DFT results

Nb on Zr's site next to a vacancy of O in monoclinic ZrO2 (space group P21/c) (charge 0, spin 1/2, on the O site with 4 Zr at a mean 2.21 Å, about C1 symmetry, nucleus: Zr with 7 O at 2.05 to 2.28 Å, 3.41 Å from the atom with the most spin) was studied in PBEsol on HSE06 geometries (remark: not checked against measurements), where its ⁹¹Zr nuclear quadrupole coupling constant (NQCC) equals -23.0 MHz.
A substitutional W impurity at the Hf site in ordered Hf₀.₅Zr₀.₅O₂ (space group Pc) (polar orthorhombic phase, Hf and Zr in alternate (001) planes, charge -1, spin 3/2, about C1 symmetry, nucleus: Zr with 7 O at 2.05 to 2.24 Å, 3.41 Å from the atom with the most spin) was studied in r2SCAN on HSE06 geometries (remark: not checked against measurements; the sign means little, as η is near 1), where its ⁹¹Zr nuclear quadrupole coupling constant (NQCC) equals -16.4 MHz.